According to LAK on r2SCAN+rVV10 geometries, γ-InSe (R3m) with Cd on 3.12% of the In sites (5.3×10²⁰ cm⁻³) (bulk layered crystal, periodic array of neutral dopants, site beside 3 Se and 1 In (in its layer's lower half, along z), at the undoped r2SCAN+rVV10 lattice, site symmetry 3m, no spin-orbit coupling) (remark: not checked against measurements; another form is close in energy, and other methods may prefer it) has an rms hole–defect scattering matrix element of the dopant multiplied by supercell volume Ω, for q = 0.52 Å⁻¹ at 0.36 eV from the valence band maximum of 130 eV Å³.
According to LAK on r2SCAN geometries, heavily zinc-doped germanium (Fd-3m, 3.12% of sites substituted, 1.4×10²¹ cm⁻³) (non-SOC calculation, ordered array of neutral impurities, host at its undoped r2SCAN lattice constants, conduction band edge defined at L) (remark: not checked against measurements) has an rms hole–defect scattering matrix element of the dopant multiplied by supercell volume Ω, for q = 0.78 Å⁻¹ at 0.40 eV from the valence band maximum of 160 eV Å³.
At the TASK on r2SCAN geometries level, Si-doped AlSb (F-43m, 6.25% of Sb sites substituted, 1.1×10²¹ cm⁻³) (periodically repeated neutral impurity, at the pure host's r2SCAN+rVV10 lattice constants, SOC not included) (remark: not checked against measurements) shows an rms hole–defect scattering matrix element of the dopant multiplied by supercell volume Ω, for q = 0.72 Å⁻¹ at 0.22 eV from the valence band maximum of 38 eV Å³.
At the TASK on r2SCAN geometries level, Cd-doped GaP (F-43m, 6.25% of Ga sites substituted, 1.5×10²¹ cm⁻³) (neutral dopants arranged periodically, fixed undoped r2SCAN cell, without spin-orbit interaction) (remark: not checked against measurements) shows an rms hole–defect scattering matrix element of the dopant multiplied by supercell volume Ω, for q = 0.81 Å⁻¹ at 0.29 eV from the valence band maximum of 100 eV Å³.
At the DFT (r2SCAN) level, InSb (F-43m) with Mg replacing 3.12% of the In atoms (4.5×10²⁰ cm⁻³) (periodically repeated neutral impurity, at the pure host's r2SCAN+rVV10 lattice constants, SOC not included) (remark: not checked against measurements) shows an rms hole–defect scattering matrix element of the dopant multiplied by supercell volume Ω, for q = 0.48 Å⁻¹ at 0.25 eV from the valence band maximum of 21 eV Å³.